Computed values

orthorhombic ZnGaON in Pmc21 by r2SCAN meta-GGA → distance between the nearest gallium and nitrogen atoms 1.89 Å, distance between the nearest gallium and oxygen atoms 1.93 Å, distance between the nearest zinc and nitrogen atoms 1.98 Å
monoclinic BiCdS2Br in C2/m by r2SCAN meta-GGA → distance between the nearest bismuth and sulfur atoms 2.60 Å, distance between the nearest cadmium and sulfur atoms 2.61 Å, distance between the nearest cadmium and bromine atoms 2.80 Å
bcc Fe in Im-3m by r2SCAN meta-GGA → Fe–Fe nearest-neighbor distance 2.48 Å
cubic MoSBr in F-43m by r2SCAN meta-GGA → distance between the nearest molybdenum and sulfur atoms 2.34 Å, distance between the nearest molybdenum and bromine atoms 2.78 Å
orthorhombic Ba3VO6 in Cmc21 by r2SCAN meta-GGA → distance between the nearest vanadium and oxygen atoms 1.71 Å, distance between the nearest barium and oxygen atoms 2.52 Å
SrIrF6 in R-3 by r2SCAN meta-GGA → distance between the nearest iridium and fluorine atoms 1.94 Å, distance between the nearest strontium and fluorine atoms 2.44 Å
trigonal Cu2ScGaO4 in P-3m1 by r2SCAN meta-GGA → distance between the nearest copper and oxygen atoms 1.83 Å, distance between the nearest gallium and oxygen atoms 2.03 Å, distance between the nearest scandium and oxygen atoms 2.08 Å
CdZn4Te4S in Imm2 by r2SCAN+rVV10 → distance between the nearest zinc and sulfur atoms 2.33 Å, distance between the nearest cadmium and sulfur atoms 2.57 Å, distance between the nearest zinc and tellurium atoms 2.62 Å
NbTe3 in Cmcm by r2SCAN+rVV10 → distance between the nearest niobium and tellurium atoms 2.80 Å
monoclinic BaSrSiS4 in P21/m by r2SCAN+rVV10 → distance between the nearest silicon and sulfur atoms 2.12 Å, distance between the nearest strontium and sulfur atoms 2.97 Å, distance between the nearest barium and sulfur atoms 3.19 Å
Ca3V2O7 in Cm by r2SCAN+U → distance between the nearest vanadium and oxygen atoms 1.87 Å, distance between the nearest calcium and oxygen atoms 2.29 Å
tetragonal NpCuPO in P4/nmm by r2SCAN meta-GGA → distance between the nearest neptunium and oxygen atoms 2.31 Å, distance between the nearest copper and phosphorus atoms 2.37 Å
Eu2GeS4 in P21 by r2SCAN meta-GGA → distance between the nearest germanium and sulfur atoms 2.21 Å, distance between the nearest europium and sulfur atoms 2.94 Å
LaBi5O9 in Cm by r2SCAN meta-GGA → distance between the nearest bismuth and oxygen atoms 2.04 Å, distance between the nearest lanthanum and oxygen atoms 2.48 Å
hexagonal BaAl(BO3)F2 in P-62c by r2SCAN meta-GGA → distance between the nearest boron and oxygen atoms 1.37 Å, distance between the nearest aluminum and oxygen atoms 1.79 Å, distance between the nearest aluminum and fluorine atoms 1.84 Å, distance between the nearest barium and fluorine atoms 2.87 Å
orthorhombic Sr2LaCu2GaO7 in Ima2 by r2SCAN meta-GGA → distance between the nearest gallium and oxygen atoms 1.83 Å, distance between the nearest copper and oxygen atoms 1.95 Å, distance between the nearest strontium and oxygen atoms 2.47 Å, distance between the nearest lanthanum and oxygen atoms 2.49 Å